DFT results

hydroxylated m-HfO2(-111) with 2.3 terminal and 2.3 bridging OH groups per nm², reaction O-H* + O-Hf(OMe)3* → (O)2Hf(OMe)2* + MeOH (later ligand exchange; following O-H* + Hf(OMe)4 → O-Hf(OMe)3* + MeOH; the grafted Hf is bonded to two O of the surface), slab model with a 1.31 nm² lateral cell / rev-vdW-DF2//r2SCAN+rVV10 (remark: not checked against measurements) / reaction energy with products at infinite separation: 3.27 eV / best-site reaction energy, products separated: 2.00 eV / surface reaction energy excluding product desorption: 1.76 eV / desorption energy of the gaseous product: 1.51 eV
a shorted capacitor of wurtzite AlN (0001) between N-ended WN(0001) electrodes, 8 cation planes thick, NiAs-type WN strained to fit the film, abrupt single-domain model / RPBE on r2SCAN+rVV10 geometries (remark: the same calculation in HSE06 missed its lab check; an electrode reconstructed; sensitive to spin) / Schottky barrier for electrons ΦBn (P away from the contact): 3.52 eV / Φn (P pointing toward the interface): 3.60 eV / hole SBH at the interface on the tail side of the polarization vector: 0.83 eV / hole barrier height for polarization directed toward the interface: 0.74 eV
single gas-phase pair of neutral Sr and Ta atoms, zero of energy at infinitely separated atoms, lowest electronic state obtained / scalar-relativistic ωB97M-V (remark: not checked against measurements; lacks spin-orbit coupling, which matters here) / E_int at R = 1.1 Å: 146.1 eV / E_int at R = 1.2 Å: 95.81 eV / E_int at R = 1.3 Å: 63.41 eV / E_int at R = 1.4 Å: 42.28 eV / E_int at R = 1.5 Å: 28.13 eV / E_int at R = 1.6 Å: 18.75 eV
bare Ru(0001), reaction RuO4 → RuO3* + O* at a full inhibitor layer of HCOOH (bound by HCOOH → CHO2* + ½ H2; 7.6 per nm²), 1.57 nm² cell, gas at 10 Pa / transition-state theory on r2SCAN+rVV10 (remark: not checked against measurements; from a constrained structure, not a true saddle; other bonds change too; the top may be a constrained point on the way into the layer; with estimated vibrations) / log10 of the frequency factor for reaction of the adsorbed molecule in s⁻¹ at 250 °C: 13.2 / log10[k(250 °C)/s⁻¹] for the adsorbed precursor state reacting: 2.8
amorphous Si3N4 with 4.3 NH2 and 4.3 NH per nm², reaction [C2H2N3]* + Mo(CO)6 → [C2H2N3]Mo(CO)5* + CO at a full inhibitor layer of 1,2,4-triazole (bound by triazole + NH2* → C2H2N3* + NH3; 3.4 per nm²), less one molecule per cell,, 1.16 nm² cell, gas at 10 Pa / transition-state theory on r2SCAN+rVV10 (remark: not checked against measurements; its edge-sharing tetrahedra may be unusually reactive; one patch of a glass that a learned potential made; the slab has a lower form; with estimated vibrations) / log10 k_des (k_des in s⁻¹) for the gaseous product at 250 °C: 12.6 / log10 γ (γ = reaction probability per collision) at 250 °C: -10.3
RhF6* → RhF5* + F* on Rh(111) / RPBE//rev-vdW-DF2 / barrier height from the adsorbed reactant to the transition state: 0.77 eV / saddle-point energy with respect to the gaseous reactant: -2.29 eV
SiC (space group No. 216), Cu interstitial at the (111) coherent twin boundary, twinned by rotation, not reflection, net charge +1 / r2SCAN (remark: not checked against measurements) / minimum segregation energy over sites in the planar fault, for the side of the polar fault on which the defect has the lower energy, negative if bound to the fault: 0.123 eV / minimum segregation energy over sites near the planar fault, for the side of the polar fault on which the defect has the lower energy, negative if bound to the fault: 0.025 eV
non-crystalline In-Ga oxide of metal composition In:Ga = 1:1, Ga atom (bonded to 5 O; 3.18 Å from the defect) at an O vacancy (charge 0; the missing O was bonded to 1 In and 2 Ga; nearest metals Ga at 1.7 Å, Ga at 1.7 Å, In at 2.5 Å, In at 2.9 Å and Ga at 3.2 Å) / HSE06 on r2SCAN geometries (remark: such values missed their lab check; a learned potential made the glass) / ⁷¹Ga quadrupole coupling constant (C_Q): 23.5 MHz
wurtzite AlN with Mg on 25% of the cation sites and V on 12.5% of the cation sites, stress-free, one quasi-random Al30Mg12V6N48 cell, single domain / HSE06 (remark: the same calculation in r2SCAN+rVV10 missed its lab check) / piezoelectric charge coefficient (d33): 9.5 pm/V / piezoelectric charge coefficient (d31): -3.5 pm/V / piezoelectric charge coefficient (d15): -2.0 pm/V / d33,f (clamped film, along c): 6.39 pm/V
Hf(HI)(NH)I(ads) on HfN(100) with Hf/N termination / RPBE//rev-vdW-DF2 (remark: the same calculation in rev-vdW-DF2 missed its lab check; the program warned about an electronic state; some starts fell apart, so it may be short-lived) / formation energy relative to Hf(s), HI(g), NH3(g) and H2(g): -2.57 eV
amorphous Al2O3 with 7.2 OH/nm², reaction MoCl5 → MoCl4* + Cl* at a full inhibitor layer of 1-octanethiol (bound by OctSH + OH* → C8H17S* + H2O; 4.5 per nm²), 1.11 nm² of surface per supercell / optB88-vdW//r2SCAN+rVV10 (remark: not checked against measurements; from a constrained structure, not a true saddle; one patch of a glass that a learned potential made; the slab has a lower form) / transition-state energy relative to the separated reactants: 2.35 eV / activation barrier relative to the adsorbed state: 3.04 eV / inhibitor-induced shift in transition-state energy (inhibited minus uninhibited surface, each at its best site): 3.93 eV
hydroxylated m-ZrO2(-111) slab with 4.5 bridge-bonded OH per nm² of surface, surface Zr atom (bonded to 6 O, and to O of the adsorbate; 1.8 Å below the adsorbate-free surface's top heavy atom) beside reacted acetylacetone (enol) (split into C5H7O2 (on Zr) and H (on O)), coverage 0.75 × 10¹⁴ cm⁻² / r2SCAN ΔSCF on r2SCAN+rVV10 geometries (remark: its lab check passed, but had no case like this; other products may be lower; less sure for a transition metal in a compound) / Zr 3d5/2 CLS relative to the substrate component: 0.12 eV / initial-state contribution to the Zr 3d5/2 core-level shift relative to the substrate peak: 0.07 eV / Zr 3d5/2 final-state shift vs. the substrate line: 0.05 eV
single gas-phase pair of neutral Cu and Pb atoms, lowest electronic state found, head-on collision, vs. center-of-mass energy / scalar-relativistic MP2 (remark: not checked against measurements; lacks spin-orbit coupling, which matters here) / distance of closest approach r0 at E = 1 eV: 1.905 Å / distance of closest approach r0 at E = 3 eV: 1.807 Å / distance of closest approach r0 at E = 10 eV: 1.624 Å / distance of closest approach r0 at E = 30 eV: 1.403 Å / distance of closest approach r0 at E = 100 eV: 1.147 Å / distance of closest approach r0 at E = 300 eV: 0.911 Å
gaseous HfCp2(OH)2⁻, doublet, anion of: bis(cyclopentadienyl)dihydroxohafnium / ωB97X-D3(BJ) (remark: more diffuse functions might bind the anion more; the ion is at best metastable) / highest net Hirshfeld spin carried by any one hydroxo (OH) group: 0.04
gas-phase dissociative ionization e⁻ + RhCp(PF3) → Rh(PF3)⁺ + Cp + 2 e⁻ / r2SCAN-D4//ωB97X-D3(BJ) (remark: not checked against measurements; a ground state's spin is unsure) / thermochemical onset at 0 K: 10.73 eV
reaction Ti(N(CH3)2)2(NH2)Cl* → Ti(N(CH3)2)2Cl* + NH2* on N/Ti-terminated TiN(100) / rev-vdW-DF2 / stretched Ti-N bond length in the TS geometry (bond breaking): 3.36 Å / rigid-slab imaginary frequency at the first-order saddle point, given as a positive number: 135 1/cm / net Bader charge of the adsorbate at the transition state: -0.80 e / ZPE(TS) − ZPE(reactant state): -0.06 eV
Hf0.5Zr0.5O2 with the monoclinic P21/c structure, Ca acceptors on 3.12% of the cation sublattice, O-site vacancies (1.56%) providing charge compensation, coherent with the (001) plane of the polar phase at -2% biaxial strain, in its own most stable orientation, one SQS supercell (Zr16Hf15CaO63) / r2SCAN+rVV10 (remark: not checked against measurements) / total energy difference with respect to the Pca2_1 ferroelectric film: -20.6 meV per formula unit
H-covered Ge(001)-2×1, band of the twist of GeH2 bonded to two Ge (mixed with the wag of GeH2 bonded to two Ge; 2 modes per cell) at the reacting site before the step H* + H* → H2(g) (with both atoms from the first of two neighbouring top atoms that aren't dimerised (GeH-H and GeH-H); each site atom also has an outer H), 2.6 nm² cell / PBEsol (remark: not checked against measurements) / infrared band strength per cell for out-of-plane polarisation: 0.0 km/mol
the aqueous reaction H3PO4 + Ge(OH)2(GeH3)2 → P(O)(OH)2(OGe(OH)2(GeH3)) + GeH4, undissociated molecules at 1 mol/L in pure water, no explicit solvent / PBE0-D3(BJ)/SMD//B3LYP-D4 (remark: checked against only a few measurements) / ΔG_rxn at 25 °C: -23.5 kJ mol⁻¹
gaseous AlEtCl2, name: dichloro(ethyl)aluminium / binary-encounter-Bethe (BEB) theory on Hartree-Fock orbitals with an ωB97M-V threshold (remark: not checked against measurements) / electron-impact ionisation rate coefficient for Maxwellian electrons at kT = 2 eV: 2.1e-16 m³/s / electron-impact ionisation rate coefficient for Maxwellian electrons at kT = 3 eV: 2.2e-15 m³/s / electron-impact ionisation rate coefficient for Maxwellian electrons at kT = 5 eV: 1.7e-14 m³/s / electron-impact ionisation rate coefficient for Maxwellian electrons at kT = 10 eV: 9.5e-14 m³/s
wurtzite ZnO (space group No. 186), Ni_i defect, atoms exchanged with reservoirs of the pure elements / HSE06 (remark: a lower state may be missing; a hybrid suits this metal reservoir poorly; not checked against measurements) / defect formation energy E^f for a mid-gap Fermi level: 0.84 eV / equilibrium charge state for a mid-gap Fermi level: 2 e / energy of formation for net charge +2 with the electron chemical potential at the VBM: -1.70 eV / energy of formation for net charge +1 with the electron chemical potential at the VBM: 0.60 eV
wurtzite GaN (space group No. 186), W hopping between interstitial positions, path: the lowest for long-range travel within one plane, charge +2 / r2SCAN (remark: not checked against measurements) / diffusion energy barrier: 1.07 eV
single gas-phase pair of neutral Br and Sn atoms, lowest electronic state found, classical scattering, repulsive part of the potential, Sn projectile on a stationary Br target, lab-frame energy / scalar-relativistic r2SCAN (remark: not checked against measurements) / nuclear stopping cross-section εn at an incident energy of 249 eV: 594 eV Å² / nuclear stopping cross-section εn at an incident energy of 746 eV: 1120 eV Å² / nuclear stopping cross-section εn at an incident energy of 2486 eV: 2090 eV Å² / nuclear stopping cross-section εn at an incident energy of 7457 eV: 3270 eV Å²
MoOCl2* → MoCl2* + O* on Mo(321) / RPBE//rev-vdW-DF2 / barrier height from the adsorbed reactant to the transition state: 0.27 eV
otherwise H-covered Si (001)-2×1 surface with −3.0% in-plane lattice strain, reaction Cl* + H* → HCl(g) (recombinative desorption) at neighbouring atoms of two dimers in one row (Si-Cl and Si-H), slab model with a 2.22 nm² lateral cell / RPBE//r2SCAN+rVV10 (remark: r2SCAN+rVV10 missed its lab check on barriers; a state with two lone dangling bonds may have a lower, spin-polarized form; the saddle may be that of another motion) / activation energy: 2.80 eV / reverse activation energy from the adsorbed products: 0.00 eV / overall kinetic barrier for reaction and desorption (largest cumulative climb between any state and a later one): 2.80 eV
β-Ga2O3 (space group No. 12), Sb_Ga defect, 1×10²⁰ cm⁻³ neutral defects on octahedrally coordinated Ga sites, at 300 K within the relaxation time approximation / PBEsol (partly with r2SCAN force constants) + T-matrix and Boltzmann transport (remark: the same calculation in r2SCAN missed its lab check) / frequency at which the cumulative κL reaches 50% of its total: 2.2 THz / phonon MFP at 50% thermal conductivity accumulation: 43 nm
amorphous In-Ga-Zn-O (In:Ga:Zn = 2:2:1), O atom (bonded to 1 In, 1 Ga and 1 Zn at 1.83 to 2.13 Å) (the lower in coupling of 2 such), defect-free quenched configuration #1 / r2SCAN (remark: such values missed their lab check; a learned potential made the glass) / ¹⁷O QCC (C_Q): 5.32 MHz / asymmetry ηQ of the quadrupole coupling tensor: 0.63
anatase TiO2 (space group I41/amd), Be on Ti's site / HSE06 (remark: the host's gap is unsure) / trap level Et − Ev (4+/+): 1.31 eV / trap depth Ec − Et (4+/+): 2.37 eV
Er-doped wurtzite AlN with Er on 41.7% of cation sites, fully relaxed Al28Er20N48 supercell, one special quasi-random structure / LDA (remark: the same calculation in HSE06 missed its lab check; 4f levels left out) / computed band gap (counting any defect levels): 2.7 eV
gas-phase reaction [ZnI2]2 → 2 ZnI2 / ωB97M-V//PBE0-D3(BJ) (remark: not checked against measurements) / Δ_dissH(298 K): 75.4 kJ mol⁻¹ / ΔG (298 K, 1 bar): 34 kJ mol⁻¹ / ΔG (500 K, 1 bar): 4 kJ mol⁻¹ / ΔG (700 K, 1 bar): -26 kJ mol⁻¹
bare C54-TiSi2(001) slab, tricarbonyl(trimethylenemethane)ruthenium adsorbed on a full inhibitor layer of butylphosphonic acid (bound by BuPO3H2 → PC4H10O3* + H*; 3.8 per nm²), 1.57 nm² of surface per supercell / r2SCAN+rVV10 (remark: the slab has a lower form) / shortest oxygen–hydrogen distance, from the molecule to an inhibitor: 2.40 Å / precursor Ru height relative to the top of the undisturbed layer (highest heavy atom): -0.4 Å / Q_Bader(adsorbate): -0.01 e
WC-type ZrTe / r2SCAN + Boltzmann transport with electron-phonon scattering (remark: this method missed its lab check on Hall coefficients for a constant mean free path; its Fermi surface is small, so slight doping could change this greatly) / weak-field ordinary Hall coefficient at 295 K with the magnetic field along the a axis: 356 ×10⁻¹⁰ m³/C / ordinary Hall resistivity per unit field ρH/B at 295 K for weak B along c (negative for electron-like conduction): 161 ×10⁻¹⁰ m³/C / ordinary ⟨RH⟩ (295 K, B → 0, orientation average): 291 ×10⁻¹⁰ m³/C / phonon-limited Hall mobility at 295 K from direction-averaged transport coefficients: 720 cm2/V·s